Simulation summary

According to DFT-r2SCAN, Cd_Zn in tetragonal Zn2Ag5Ca2 (P4/mmm) (on 1 of 8 sublattice sites) has a cell length a of 4.356 angstrom, a length of lattice vector c of 9.684 angstrom, an average distance from the dopant site to its 5 nearest neighbors of 2.710 angstrom and a relative variation of the volume per atom of 1.291 %.
At the DFT-r2SCAN level, orthorhombic RhRu3Sc4 (Fmmm) shows a cell length a of 6.394 angstrom, a lattice constant b of 6.416 angstrom, a length of lattice vector c of 12.79 angstrom, a calculated density of 7.418 g/cm^3, an average nearest-neighbor distance of 2.766 angstrom and a mean nearest-neighbour (NN) distance of rhodium for a coordination number of 8 of 2.781 angstrom.
At the DFT-PBEsol level, tetragonal yttrium dialuminide (YAl2) (I4_1/amd) shows a cell length a of 5.523 angstrom, a length of lattice vector c of 7.807 angstrom, a calculated density of 3.985 g/cm^3, an average nearest-neighbor distance of 2.919 angstrom and a mean nearest-neighbour (NN) distance of yttrium for a coordination number of 16 of 3.273 angstrom. As measured, YAl2 (Fd-3m) has a density of 3.933 g/cm³ (X-ray density).
According to DFT-PBEsol, CaF2-type uranium dinitride has a cell length a of 5.225 angstrom. As measured, UN2 (Fm-3m) has a = 5.31 Å (CaF2 type, X-ray diffraction).
According to DFT-r2SCAN, F_O (1-fold site) in trigonal Cr2FeSrO8 (P-3) (on 1 of 24 sublattice sites) has a cell length a of 5.439 angstrom, a length of lattice vector c of 6.738 angstrom, a mean dopant–nearest-neighbour distance of 1.821 angstrom and a relative variation of the volume per atom of 1.077 %.
At the DFT-HSE06 level, Mo_W in trigonal W2InScO8 (P-3m1) (x_Mo = 16.7%) shows a cell length a of 5.839 angstrom, a length of lattice vector c of 7.567 angstrom, an average distance from the dopant site to its 4 nearest neighbors of 1.754 angstrom and a relative variation of the volume per atom of -0.201 %.
At the DFT-r2SCAN level, B_C in triclinic Y4CTe2 (P-1) (on 1 of 5 sublattice sites) shows a cell length a of 3.935 angstrom, a lattice constant b of 6.394 angstrom, a length of lattice vector c of 8.047 angstrom, an average distance from the dopant site to its 6 nearest neighbors of 2.552 angstrom and a relative variation of the volume per atom of 0.799 %.
According to DFT-r2SCAN, P_S in orthorhombic silver copper sulfide (AgCuS) (Cmcm) (on 1 of 8 sublattice sites) has a cell length a of 3.862 angstrom, a lattice constant b of 6.831 angstrom, a length of lattice vector c of 8.333 angstrom, an average distance from the dopant site to its 5 nearest neighbors of 2.308 angstrom and a relative variation of the volume per atom of -0.079 %.
At the DFT-r2SCAN level, Br_F (site 2 of 2) in tetragonal ZnSr2Te2F2 (P-4m2) (on 1 of 8 sublattice sites) shows a cell length a of 4.297 angstrom, a length of lattice vector c of 9.515 angstrom, an average distance from the dopant site to its 4 nearest neighbors of 2.851 angstrom and a relative variation of the volume per atom of 4.552 %.
At the DFT-r2SCAN level, Hf_Ca (16-fold site) in tetragonal Pt5Ca2P2 (P4/mmm) (on 1 of 8 sublattice sites) shows a cell length a of 4.152 angstrom, a length of lattice vector c of 8.638 angstrom, an average distance from the dopant site to its 16 nearest neighbors of 3.070 angstrom and a relative variation of the volume per atom of -0.246 %.
According to DFT-r2SCAN, Cd_Ag (site 2 of 2) in orthorhombic NbAg3Se2Te2 (Cmm2) (on 1 of 12 sublattice sites) has a cell length a of 8.764 angstrom, a lattice constant b of 9.294 angstrom, a length of lattice vector c of 6.269 angstrom, an average distance from the dopant site to its 4 nearest neighbors of 2.730 angstrom and a relative variation of the volume per atom of 1.652 %.
At the DFT-r2SCAN level, Bi_Sb in famatinite Cu3SbS4 (on 1 of 4 sublattice sites) shows a cell length a of 5.387 angstrom, a length of lattice vector c of 10.80 angstrom, an average distance from the dopant site to its 4 nearest neighbors of 2.608 angstrom and a relative variation of the volume per atom of 1.165 %.
According to DFT-r2SCAN, Ta_Ti in tetragonal Sn2V5Ti (P-4m2) (on 1 of 4 sublattice sites) has a cell length a of 5.016 angstrom, a length of lattice vector c of 4.931 angstrom, an average distance from the dopant site to its 2 nearest neighbors of 2.480 angstrom and a relative variation of the volume per atom of 0.332 %.
At the DFT-r2SCAN level, Sc5Pt4Ga (P4/mmm) shows a cell length a of 3.292 angstrom and a length of lattice vector c of 16.55 angstrom.
At the r2SCAN+D3(BJ) level, monoclinic InSb5Te9 (Cm) shows a cell length a of 20.75 angstrom, a lattice constant b of 4.279 angstrom, a length of lattice vector c of 14.18 angstrom and a cell angle beta (conventional cell) of 129.2 deg.
According to DFT-PBEsol, Pd substituting for Ni in BaNiO3 (P63mc) (1 in 6) has a cell length a of 5.596 angstrom, a length of lattice vector c of 4.886 angstrom, an average distance from the dopant site to its 6 nearest neighbors of 1.995 angstrom and a relative variation of the volume per atom of 2.298 %.
According to DFT-r2SCAN, Ge_In in orthorhombic InSc2YN4 (Cmmm) (on 1 of 6 sublattice sites) has a cell length a of 6.481 angstrom, a lattice constant b of 9.326 angstrom, a length of lattice vector c of 3.275 angstrom, an average distance from the dopant site to its 6 nearest neighbors of 2.166 angstrom and a relative variation of the volume per atom of -1.463 %.
At the DFT-r2SCAN level, TaRuCoZn (F-43m) shows a cell length a of 6.010 angstrom, a calculated density of 12.43 g/cm^3, an average nearest-neighbor distance of 2.603 angstrom and a shortest nearest-neighbor distance of 2.603 angstrom.
According to r2SCAN+D3(BJ), P_Se (site 5 of 5) in trigonal Sn2ZrHf2Se10 (P-3m1) (on 1 of 30 sublattice sites) has a cell length a of 3.785 angstrom, a length of lattice vector c of 30.74 angstrom, an average distance from the dopant site to its 3 nearest neighbors of 2.543 angstrom and a relative variation of the volume per atom of -1.183 %.
According to DFT-r2SCAN, Co_Cd in chalcopyrite cadmium tin arsenide (I-42d) (on 1 of 8 sublattice sites) has a cell length a of 6.099 angstrom, a length of lattice vector c of 11.89 angstrom, an average distance from the dopant site to its 4 nearest neighbors of 2.276 angstrom and a relative variation of the volume per atom of -2.633 %.
At the DFT-PBEsol level, Er_Nb in wolframite-type scandium niobate (P2/c) (on 1 of 4 sublattice sites) shows a cell length a of 4.853 angstrom, a lattice constant b of 5.682 angstrom, a length of lattice vector c of 5.134 angstrom, an average distance from the dopant site to its 6 nearest neighbors of 2.137 angstrom and a relative variation of the volume per atom of 2.510 %.
According to DFT-HSE06, Ta substituting for Lu in Lu2Si2O7 (C2/m) (25% Ta) has a cell length a of 6.731 angstrom, a lattice constant b of 8.869 angstrom, a length of lattice vector c of 4.676 angstrom, an average distance from the dopant site to its 6 nearest neighbors of 2.168 angstrom and a relative variation of the volume per atom of -1.621 %.
At the DFT-r2SCAN level, Na_Mo (site 2 of 2) in α-nickel molybdate (C2/m) (on 1 of 4 sublattice sites) shows a cell length a of 9.505 angstrom, a lattice constant b of 8.561 angstrom, a length of lattice vector c of 7.748 angstrom, an average distance from the dopant site to its 4 nearest neighbors of 2.152 angstrom and a relative variation of the volume per atom of -0.126 %.
At the DFT-r2SCAN level, hexagonal InPd2La3Mg3 (P-62m) shows a cell length a of 7.653 angstrom, a length of lattice vector c of 4.479 angstrom, a calculated density of 5.974 g/cm^3, an average nearest-neighbor distance of 3.018 angstrom and a shortest nearest-neighbor distance of 2.925 angstrom.
According to DFT-r2SCAN, monoclinic ZnHgSSe (Cm) has a cell length a of 7.033 angstrom, a lattice constant b of 4.061 angstrom and a length of lattice vector c of 20.52 angstrom.
According to DFT-r2SCAN, Zn_Co (site 2 of 2) in orthorhombic Co3Ir3WNb (Amm2) (on 1 of 12 sublattice sites) has a cell length a of 4.331 angstrom, a lattice constant b of 5.436 angstrom, a length of lattice vector c of 9.195 angstrom, an average distance from the dopant site to its 12 nearest neighbors of 2.686 angstrom and a relative variation of the volume per atom of 0.674 %.
At the DFT-r2SCAN level, Pt substituting for Ni in Sc4Ni2ZnGa (R-3m) (1 in 8) shows a cell length a of 4.587 angstrom, a length of lattice vector c of 22.69 angstrom, an average distance from the dopant site to its 8 nearest neighbors of 2.851 angstrom and a relative variation of the volume per atom of 0.841 %.
According to DFT-r2SCAN, Cd_Co in tetragonal NiCoY2B2N2 (P-4m2) (on 1 of 4 sublattice sites) has a cell length a of 3.500 angstrom, a length of lattice vector c of 7.589 angstrom, an average distance from the dopant site to its 4 nearest neighbors of 2.341 angstrom and a relative variation of the volume per atom of 3.361 %.
According to DFT-HSE06, trigonal ZnCdSSe (P3m1) has a cell length a of 4.081 angstrom and a length of lattice vector c of 26.95 angstrom.
According to DFT-r2SCAN, Ga_Al in tetragonal AlAgSiS4 (I-4) (on 1 of 5 sublattice sites) has a cell length a of 5.721 angstrom, a length of lattice vector c of 9.430 angstrom, an average distance from the dopant site to its 4 nearest neighbors of 2.291 angstrom and a relative variation of the volume per atom of 0.041 %.
According to DFT-r2SCAN, As_Si (site 7 of 7) in monoclinic GeSi13 (Cm) (on 1 of 65 sublattice sites) has a cell length a of 6.686 angstrom, a lattice constant b of 27.02 angstrom, a length of lattice vector c of 3.853 angstrom, an average distance from the dopant site to its 4 nearest neighbors of 2.448 angstrom and a relative variation of the volume per atom of 0.008 %.
According to DFT-r2SCAN, Mo_Zr in C15 Cr2Zr (on 1 of 8 sublattice sites) has a cell length a of 7.049 angstrom, an average distance from the dopant site to its 16 nearest neighbors of 2.930 angstrom and a relative variation of the volume per atom of -1.786 %.